Relaxed structures from a DFT study of Na on Zn's site at the perfect basal screw dislocation in ZnO (P63mc)

They can include metastable forms and reference structures, such as a clean host or a free molecule. Learned potentials proposed many of the starting structures, and made any amorphous part.

The defect in the perfect supercell (NaO288Zn287, charge -1), relaxed in r2SCAN:
576
Lattice="16.8108 -15.6338 0 16.8108 15.6338 0 0 0 12.941" pbc="T T T"
O 18.68 -13.435 -0.001
Zn 14.945 -13.04 0
O 14.93 -11.053 0
O 20.578 -11.022 0
Zn 18.68 -10.487 0
Zn 13.067 -10.433 0
O 13.063 -8.452 0
O 18.68 -8.476 0
O 24.293 -8.452 0
Zn 9.329 -7.825 0
Zn 14.934 -7.829 0
Zn 20.543 -7.85 0
O 20.548 -5.861 0
O 9.332 -5.849 0
O 14.935 -5.847 0
O 26.159 -5.848 0.001
Zn 7.461 -5.216 0
Zn 13.067 -5.224 0
Zn 18.679 -5.239 0
Zn 24.291 -5.224 0.001
O 18.679 -3.257 0
O 7.466 -3.243 0
O 13.072 -3.246 0
O 24.286 -3.245 0.001
O 29.885 -3.241 0.001
Zn 3.748 -2.611 0
Zn 9.329 -2.612 0
Zn 14.941 -2.628 0
Zn 20.547 -2.63 0.001
Zn 26.156 -2.617 0.001
O 3.948 -0.702 -0.001
O 20.544 -0.65 0
O 9.35 -0.636 -0.001
O 14.945 -0.648 0
O 26.142 -0.639 0
O 31.737 -0.63 0
Na 1.874 -0.009 -0.001
Zn 7.467 -0.015 0
Zn 13.077 -0.017 0
Zn 18.677 -0.024 0
Zn 24.277 -0.016 0
Zn 29.882 -0.005 0
O 7.483 1.97 -0.001
O 13.081 1.961 -0.001
O 18.678 1.953 0
O 24.275 1.962 0
O 29.875 1.976 0
Zn 3.743 2.608 0
Zn 9.345 2.594 -0.001
Zn 14.947 2.586 0
Zn 20.545 2.583 0
Zn 26.144 2.594 0
O 9.351 4.574 0
O 14.948 4.563 0
O 20.545 4.559 0
O 26.141 4.572 0
Zn 7.479 5.2 -0.001
Zn 13.081 5.195 0
Zn 18.678 5.189 0
Zn 24.274 5.196 0
O 13.079 7.17 0
O 18.678 7.162 0.001
O 24.276 7.171 0
Zn 9.349 7.807 0.001
Zn 14.948 7.796 0.001
Zn 20.542 7.801 0
O 14.943 9.766 0.001
O 20.544 9.771 0
Zn 13.086 10.418 0.001
Zn 18.679 10.425 0
O 18.679 12.393 0
Zn 14.953 13.028 0.001
O 15.861 -13.655 1.624
Zn 17.74 -13.025 1.62
O 12.128 -11.055 1.618
O 17.728 -11.022 1.641
Zn 15.865 -10.43 1.62
Zn 21.492 -10.429 1.623
O 10.262 -8.453 1.618
O 15.866 -8.445 1.618
O 21.491 -8.444 1.623
Zn 17.745 -7.85 1.612
Zn 12.131 -7.828 1.618
Zn 23.357 -7.828 1.618
O 6.537 -5.859 1.617
O 17.742 -5.861 1.617
O 12.133 -5.849 1.617
O 23.356 -5.847 1.618
Zn 10.263 -5.22 1.617
Zn 15.876 -5.234 1.618
Zn 21.484 -5.234 1.615
Zn 27.094 -5.22 1.618
O 4.676 -3.269 1.634
O 15.876 -3.253 1.618
O 21.483 -3.252 1.617
O 10.27 -3.243 1.617
O 27.087 -3.242 1.619
Zn 6.525 -2.605 1.618
Zn 12.136 -2.619 1.617
Zn 17.744 -2.63 1.617
Zn 23.351 -2.624 1.618
Zn 28.96 -2.611 1.619
O 17.744 -0.651 1.617
O 6.587 -0.635 1.641
O 12.146 -0.641 1.618
O 23.344 -0.645 1.618
O 28.938 -0.634 1.617
Zn 4.696 -0.011 1.617
Zn 10.275 -0.011 1.617
Zn 15.877 -0.022 1.617
Zn 21.477 -0.022 1.618
Zn 27.077 -0.009 1.617
Zn 32.676 -0.011 1.635
O 4.687 1.979 1.623
O 10.282 1.968 1.618
O 15.879 1.956 1.617
O 21.477 1.956 1.618
O 27.074 1.97 1.618
Zn 6.547 2.596 1.618
Zn 12.147 2.591 1.617
Zn 17.746 2.582 1.617
Zn 23.344 2.588 1.618
Zn 28.946 2.599 1.617
O 6.554 4.58 1.621
O 12.15 4.569 1.618
O 17.746 4.558 1.618
O 23.343 4.565 1.618
Zn 10.282 5.201 1.617
Zn 15.88 5.192 1.618
Zn 21.476 5.192 1.617
Zn 27.074 5.202 1.617
O 10.283 7.18 1.618
O 15.88 7.166 1.619
O 21.477 7.166 1.617
Zn 12.151 7.808 1.618
Zn 17.748 7.801 1.617
Zn 23.342 7.802 1.617
O 12.149 9.784 1.619
O 17.748 9.771 1.616
Zn 15.879 10.403 1.617
Zn 21.475 10.403 1.62
O 15.859 12.365 1.617
Zn 17.739 13.023 1.629
O 0.83 -0.701 1.788
O 18.68 -13.653 3.244
Zn 14.935 -13.038 3.238
O 14.928 -11.054 3.24
O 20.552 -11.052 3.238
Zn 13.065 -10.433 3.237
Zn 18.683 -10.429 3.241
O 13.064 -8.452 3.236
O 24.294 -8.45 3.237
O 18.683 -8.444 3.241
Zn 9.329 -7.826 3.235
Zn 14.935 -7.83 3.236
Zn 20.55 -7.829 3.237
O 9.333 -5.849 3.236
O 14.936 -5.849 3.237
O 20.549 -5.847 3.237
O 26.158 -5.848 3.236
Zn 7.462 -5.217 3.234
Zn 13.068 -5.225 3.235
Zn 18.677 -5.235 3.233
Zn 24.29 -5.224 3.236
O 18.679 -3.254 3.235
O 7.472 -3.244 3.237
O 13.072 -3.246 3.235
O 24.285 -3.245 3.236
O 29.885 -3.244 3.238
Zn 3.73 -2.605 3.23
Zn 9.334 -2.614 3.236
Zn 14.941 -2.626 3.234
Zn 20.547 -2.63 3.234
Zn 26.155 -2.616 3.236
O 3.745 -0.628 3.241
O 9.361 -0.637 3.242
O 14.945 -0.647 3.235
O 20.544 -0.65 3.235
O 26.142 -0.638 3.236
Zn 1.86 -0.01 3.244
Zn 7.492 -0.001 3.25
Zn 13.078 -0.016 3.235
Zn 18.678 -0.024 3.234
Zn 24.277 -0.015 3.235
Zn 29.863 -0.002 3.241
O 7.487 1.979 3.241
O 13.081 1.962 3.235
O 18.678 1.954 3.235
O 24.275 1.963 3.235
O 29.869 1.978 3.238
Zn 3.734 2.594 3.228
Zn 9.351 2.599 3.236
Zn 14.947 2.587 3.235
Zn 20.544 2.585 3.235
Zn 26.144 2.595 3.235
O 9.354 4.578 3.237
O 14.948 4.563 3.236
O 20.544 4.561 3.235
O 26.141 4.573 3.236
Zn 7.483 5.203 3.236
Zn 13.082 5.198 3.234
Zn 18.677 5.191 3.235
Zn 24.274 5.198 3.236
O 13.081 7.174 3.236
O 18.677 7.165 3.236
O 24.274 7.174 3.237
Zn 9.35 7.808 3.236
Zn 14.95 7.802 3.237
Zn 20.544 7.796 3.237
O 14.946 9.774 3.24
O 20.548 9.765 3.24
Zn 13.085 10.417 3.236
Zn 18.681 10.403 3.237
O 18.688 12.365 3.248
Zn 14.951 13.03 3.23
O 31.708 -0.633 3.259
Zn 4.676 -0.001 4.85
Zn 32.692 -0.014 4.847
Zn 17.752 13.031 4.847
O 15.871 -13.661 4.854
Zn 17.741 -13.036 4.852
O 12.128 -11.055 4.856
O 17.741 -11.051 4.857
Zn 15.873 -10.436 4.852
Zn 21.486 -10.432 4.852
O 10.263 -8.453 4.853
O 15.872 -8.452 4.853
O 21.488 -8.45 4.855
Zn 12.132 -7.827 4.854
Zn 17.741 -7.831 4.853
Zn 23.355 -7.828 4.853
O 6.532 -5.85 4.853
O 12.133 -5.848 4.853
O 17.741 -5.849 4.854
O 23.354 -5.848 4.853
Zn 10.264 -5.22 4.853
Zn 15.873 -5.228 4.853
Zn 21.485 -5.227 4.854
Zn 27.094 -5.22 4.854
O 4.67 -3.24 4.855
O 10.273 -3.243 4.854
O 15.876 -3.248 4.853
O 21.483 -3.247 4.854
O 27.086 -3.243 4.854
Zn 6.533 -2.61 4.851
Zn 12.139 -2.619 4.853
Zn 17.745 -2.628 4.852
Zn 23.351 -2.622 4.853
Zn 28.959 -2.611 4.854
O 0.933 -0.633 4.885
O 6.548 -0.632 4.857
O 12.151 -0.641 4.855
O 17.746 -0.649 4.852
O 23.343 -0.643 4.852
O 28.932 -0.635 4.861
Zn 10.284 -0.008 4.857
Zn 15.879 -0.021 4.851
Zn 21.476 -0.02 4.852
Zn 27.073 -0.009 4.856
O 4.678 1.98 4.853
O 10.285 1.971 4.855
O 15.88 1.957 4.852
O 21.476 1.957 4.852
O 27.071 1.97 4.854
Zn 6.541 2.601 4.852
Zn 12.15 2.594 4.853
Zn 17.747 2.584 4.852
Zn 23.343 2.59 4.852
Zn 28.942 2.599 4.856
O 6.548 4.582 4.854
O 12.152 4.572 4.854
O 17.746 4.56 4.853
O 23.342 4.566 4.853
Zn 10.284 5.204 4.854
Zn 15.88 5.194 4.853
Zn 21.475 5.194 4.854
Zn 27.073 5.203 4.854
O 10.284 7.182 4.854
O 15.88 7.168 4.855
O 21.477 7.168 4.856
Zn 12.152 7.809 4.853
Zn 17.747 7.801 4.854
Zn 23.34 7.809 4.853
O 12.148 9.785 4.854
O 17.745 9.772 4.856
Zn 15.883 10.419 4.852
Zn 21.473 10.42 4.851
O 15.879 12.392 4.852
O 18.683 -13.647 6.47
Zn 14.939 -13.041 6.47
O 14.934 -11.057 6.47
O 20.552 -11.049 6.47
Zn 13.07 -10.433 6.471
Zn 18.681 -10.433 6.47
O 13.067 -8.452 6.47
O 18.68 -8.45 6.47
O 24.293 -8.449 6.471
Zn 9.329 -7.825 6.47
Zn 14.937 -7.831 6.47
Zn 20.548 -7.831 6.471
O 14.937 -5.85 6.47
O 9.331 -5.848 6.47
O 20.549 -5.849 6.471
O 26.157 -5.847 6.471
Zn 7.462 -5.216 6.47
Zn 13.069 -5.225 6.47
Zn 18.679 -5.229 6.471
Zn 24.289 -5.224 6.471
O 7.471 -3.24 6.471
O 13.075 -3.246 6.47
O 18.68 -3.249 6.471
O 24.284 -3.245 6.471
O 29.89 -3.241 6.471
Zn 3.731 -2.607 6.471
Zn 9.335 -2.613 6.471
Zn 14.942 -2.623 6.471
Zn 20.548 -2.625 6.471
Zn 26.154 -2.617 6.471
O 3.75 -0.629 6.47
O 9.348 -0.635 6.47
O 14.949 -0.645 6.47
O 20.545 -0.646 6.471
O 26.136 -0.639 6.471
O 31.746 -0.631 6.47
Zn 1.881 0.005 6.47
Zn 7.477 -0.004 6.47
Zn 13.083 -0.014 6.47
Zn 18.677 -0.023 6.471
Zn 24.273 -0.014 6.471
Zn 29.885 -0.009 6.471
O 7.481 1.976 6.47
O 13.083 1.963 6.47
O 18.678 1.955 6.47
O 24.273 1.964 6.47
O 29.876 1.973 6.471
Zn 3.74 2.602 6.47
Zn 9.346 2.599 6.47
Zn 14.95 2.587 6.47
Zn 20.545 2.584 6.47
Zn 26.14 2.597 6.47
O 9.35 4.578 6.47
O 14.949 4.563 6.471
O 20.544 4.56 6.471
O 26.138 4.575 6.47
Zn 7.481 5.205 6.47
Zn 13.085 5.201 6.47
Zn 18.678 5.192 6.471
Zn 24.272 5.201 6.471
O 13.083 7.177 6.471
O 18.68 7.166 6.471
O 24.273 7.177 6.471
Zn 9.349 7.809 6.471
Zn 14.951 7.809 6.471
Zn 20.544 7.807 6.471
O 14.949 9.783 6.471
O 20.546 9.78 6.471
Zn 13.085 10.418 6.471
Zn 18.677 10.418 6.471
O 18.679 12.388 6.471
Zn 14.953 13.027 6.471
O 15.871 -13.661 8.086
Zn 17.741 -13.036 8.088
O 12.128 -11.055 8.085
O 17.741 -11.051 8.083
Zn 15.873 -10.436 8.089
Zn 21.486 -10.432 8.089
O 10.263 -8.453 8.087
O 15.871 -8.452 8.087
O 21.488 -8.45 8.087
Zn 12.132 -7.827 8.087
Zn 17.741 -7.831 8.087
Zn 23.355 -7.828 8.088
O 6.532 -5.85 8.088
O 12.133 -5.849 8.087
O 17.741 -5.849 8.087
O 23.354 -5.848 8.089
Zn 10.264 -5.22 8.088
Zn 15.873 -5.228 8.088
Zn 21.485 -5.227 8.088
Zn 27.093 -5.22 8.089
O 4.67 -3.24 8.087
O 10.273 -3.243 8.087
O 15.876 -3.248 8.088
O 21.483 -3.247 8.088
O 27.086 -3.243 8.088
Zn 6.533 -2.61 8.09
Zn 12.139 -2.619 8.088
Zn 17.745 -2.628 8.089
Zn 23.351 -2.622 8.089
Zn 28.958 -2.611 8.089
O 0.933 -0.633 8.056
O 6.548 -0.632 8.083
O 12.152 -0.641 8.086
O 17.746 -0.649 8.089
O 23.343 -0.643 8.089
O 28.932 -0.635 8.08
Zn 4.675 -0.002 8.09
Zn 10.285 -0.008 8.083
Zn 15.879 -0.021 8.089
Zn 21.476 -0.021 8.09
Zn 27.073 -0.009 8.085
Zn 32.692 -0.014 8.094
O 4.678 1.98 8.087
O 10.285 1.971 8.085
O 15.88 1.957 8.088
O 21.476 1.957 8.088
O 27.071 1.97 8.086
Zn 6.541 2.601 8.088
Zn 12.15 2.594 8.087
Zn 17.747 2.584 8.088
Zn 23.343 2.59 8.089
Zn 28.942 2.599 8.085
O 6.548 4.582 8.086
O 12.152 4.572 8.087
O 17.746 4.56 8.088
O 23.342 4.566 8.088
Zn 10.284 5.204 8.087
Zn 15.88 5.194 8.088
Zn 21.475 5.194 8.087
Zn 27.073 5.203 8.087
O 10.284 7.182 8.088
O 15.879 7.168 8.087
O 21.477 7.168 8.085
Zn 12.152 7.809 8.088
Zn 17.747 7.801 8.088
Zn 23.34 7.809 8.088
O 12.148 9.785 8.088
O 17.745 9.772 8.085
Zn 15.883 10.419 8.09
Zn 21.473 10.42 8.09
O 15.879 12.392 8.091
Zn 17.752 13.031 8.095
O 18.68 -13.653 9.696
Zn 14.935 -13.038 9.702
O 14.927 -11.054 9.701
O 20.552 -11.052 9.702
Zn 13.065 -10.433 9.704
Zn 18.682 -10.429 9.699
O 13.064 -8.451 9.705
O 24.294 -8.45 9.705
O 18.683 -8.444 9.7
Zn 9.329 -7.826 9.705
Zn 14.935 -7.83 9.704
Zn 20.55 -7.829 9.705
O 9.333 -5.849 9.705
O 14.936 -5.848 9.704
O 20.549 -5.847 9.705
O 26.158 -5.847 9.706
Zn 7.462 -5.217 9.707
Zn 13.068 -5.225 9.706
Zn 18.677 -5.236 9.708
Zn 24.29 -5.224 9.706
O 18.679 -3.254 9.707
O 7.472 -3.244 9.704
O 13.072 -3.246 9.706
O 24.285 -3.245 9.706
O 29.885 -3.244 9.705
Zn 3.73 -2.605 9.712
Zn 9.334 -2.614 9.705
Zn 14.941 -2.626 9.707
Zn 20.547 -2.63 9.707
Zn 26.155 -2.616 9.706
O 20.544 -0.65 9.707
O 3.745 -0.628 9.699
O 9.361 -0.637 9.697
O 14.946 -0.647 9.706
O 26.142 -0.638 9.706
O 31.708 -0.633 9.681
Zn 1.859 -0.01 9.697
Zn 7.492 -0.001 9.691
Zn 13.078 -0.016 9.706
Zn 18.678 -0.024 9.707
Zn 24.277 -0.015 9.706
Zn 29.863 -0.002 9.7
O 7.488 1.979 9.699
O 13.081 1.962 9.705
O 18.678 1.954 9.706
O 24.275 1.963 9.706
O 29.868 1.978 9.703
Zn 3.734 2.594 9.712
Zn 9.351 2.599 9.704
Zn 14.947 2.587 9.706
Zn 20.544 2.585 9.706
Zn 26.144 2.595 9.706
O 9.354 4.578 9.704
O 14.948 4.563 9.705
O 20.544 4.561 9.706
O 26.141 4.573 9.705
Zn 7.483 5.203 9.704
Zn 13.082 5.198 9.706
Zn 18.677 5.191 9.706
Zn 24.274 5.198 9.705
O 13.081 7.174 9.706
O 18.677 7.165 9.706
O 24.274 7.174 9.704
Zn 9.35 7.808 9.706
Zn 14.95 7.802 9.705
Zn 20.544 7.796 9.705
O 14.946 9.774 9.702
O 20.548 9.765 9.701
Zn 13.085 10.417 9.707
Zn 18.68 10.403 9.705
O 18.688 12.365 9.694
Zn 14.951 13.03 9.713
O 0.829 -0.702 11.152
O 15.861 -13.655 11.316
Zn 17.739 -13.025 11.319
O 12.128 -11.055 11.323
O 17.728 -11.021 11.3
Zn 15.865 -10.43 11.321
Zn 21.492 -10.429 11.317
O 10.262 -8.453 11.323
O 15.866 -8.445 11.322
O 21.491 -8.444 11.318
Zn 17.745 -7.85 11.329
Zn 12.131 -7.828 11.323
Zn 23.357 -7.828 11.323
O 6.538 -5.859 11.323
O 17.742 -5.861 11.324
O 12.133 -5.849 11.323
O 23.356 -5.847 11.324
Zn 10.263 -5.22 11.323
Zn 15.876 -5.234 11.323
Zn 21.484 -5.234 11.327
Zn 27.094 -5.22 11.324
O 4.676 -3.269 11.308
O 15.876 -3.253 11.323
O 21.483 -3.252 11.325
O 10.27 -3.243 11.324
O 27.087 -3.242 11.324
Zn 6.526 -2.605 11.323
Zn 12.136 -2.619 11.324
Zn 17.744 -2.63 11.325
Zn 23.351 -2.624 11.324
Zn 28.96 -2.611 11.323
O 17.744 -0.651 11.324
O 6.588 -0.635 11.299
O 12.146 -0.641 11.323
O 23.344 -0.645 11.324
O 28.938 -0.633 11.325
Zn 4.696 -0.01 11.323
Zn 10.275 -0.011 11.323
Zn 15.877 -0.022 11.324
Zn 21.477 -0.022 11.324
Zn 27.077 -0.009 11.324
Zn 32.675 -0.011 11.306
O 4.687 1.979 11.317
O 10.282 1.968 11.322
O 15.879 1.956 11.323
O 21.477 1.956 11.323
O 27.074 1.97 11.323
Zn 6.546 2.596 11.321
Zn 12.147 2.591 11.323
Zn 17.746 2.582 11.323
Zn 23.344 2.588 11.323
Zn 28.946 2.599 11.325
O 6.554 4.58 11.319
O 12.15 4.569 11.322
O 17.746 4.558 11.323
O 23.343 4.565 11.323
Zn 10.282 5.201 11.324
Zn 15.88 5.192 11.323
Zn 21.476 5.192 11.324
Zn 27.074 5.202 11.323
O 10.283 7.18 11.324
O 15.88 7.166 11.323
O 21.477 7.166 11.324
Zn 12.151 7.808 11.324
Zn 17.748 7.801 11.325
Zn 23.342 7.802 11.324
O 12.149 9.784 11.324
O 17.748 9.771 11.326
Zn 15.879 10.403 11.325
Zn 21.475 10.403 11.321
O 15.859 12.365 11.325
Zn 17.738 13.022 11.313
